Computed values

PBE+D3 gives hexagonal gallium(II) sulfide (GaS) (space group P-6m2) a mean electron effective mass of 0.18 m_e.
PBEsol gives monoclinic Ti2N2O (space group Cc) (remark: doubtful) a mean electron effective mass of 1.42 m_e.
LDA predicts that trigonal AlInScN3 (space group P3m1) has a mean electron effective mass of 0.50 m_e.
PBEsol gives tetragonal PbTiSr2O6 (space group I4/m) a mean electron effective mass of 0.39 m_e.
r2SCAN+D3(BJ) predicts that trigonal LiSbS2 (space group P3m1) has a mean electron effective mass of 0.89 m_e.
LDA predicts that hexagonal In2SeS (space group P-6m2) (remark: doubtful: the gap is so narrow that the bands may be inverted) has a mean electron effective mass of 0.07 m_e.
r2SCAN+SOC gives monoclinic InScLa2O6 (space group P21/c) (biaxial ε∥ = +2.4%, (001) plane) (remark: doubtful) a mean electron effective mass of 1.34 m_e.
LDA predicts that AgTaO3 (space group Pm-3m) (-3% biaxial strain in the (001) plane, other dimensions held) has a mean electron effective mass of 0.34 m_e.
PBEsol gives orthorhombic NbGaPb2O6 (space group Amm2) (remark: doubtful) a mean electron effective mass of 2.64 m_e.
PBE+D3 predicts that cubic Na4I3Cl (space group Pm-3m) has a mean electron effective mass of 0.31 m_e.
PBEsol gives rhombohedral InScO3 (space group R3c) a mean electron effective mass of 0.39 m_e.
r2SCAN+D3(BJ) predicts that tetragonal MgSn5O6 (space group P4mm) has a mean electron effective mass of 0.37 m_e.
r2SCAN+rVV10 predicts that trigonal Ti3CaBa2O9 (space group P-3m1) (in the unit cell of Ba2SrTi3O9) has a mean electron effective mass of 0.62 m_e.
PBEsol predicts that rhombohedral Cd2SnPb2Se5 (space group R3m) (remark: doubtful: the gap is so narrow that the bands may be inverted) has a mean electron effective mass of 0.17 m_e.
r2SCAN predicts that tetragonal SnZrSr2O6 (space group P4/mmm) has a mean electron effective mass of 0.33 m_e.
PBE predicts that Ga5AlP6 (space group Cm) (remark: doubtful) has a mean electron effective mass of 0.15 m_e.